| Formula | Space group | Case | Theory | Remark | γ_surf [J m⁻²] |
|---|---|---|---|---|---|
| (21-31) LuBi surface | #187 | - | r²SCAN | perhaps lowered by a distortion | 0.74 |
| K5CuO2(O2) | #9 | (10-1) facet | r2SCAN+U | may be polar | 0.40 |
| (0001) SrCdSnGeO6 surface | #146 | - | r²SCAN | - | 0.73 |
| (11-22) Nb4CAs3 surface | #194 | - | r²SCAN | - | 2.19 |